Simulation summary

| Crystal | Space group | Case | Functional | Volume [Å³/atom] |
|---|---|---|---|---|
| Sc<sub>2</sub>InN<sub>3</sub> | I4/mmm, #139 | at 5 GPa | DFT (r2SCAN) | 11.6 |
| Ta<sub>5</sub>W | P2/m, #10 | - | BEEF-vdW | 17.9 |
| ordered ZnSe<sub>0.25</sub>Te<sub>0.75</sub> | P4/mmm, #123 | - | DFT (PBEsol) | 21.7 |
| Cs2SrMgBr6 | Fm-3m | - | hybrid DFT (HSE06) | 36.6 |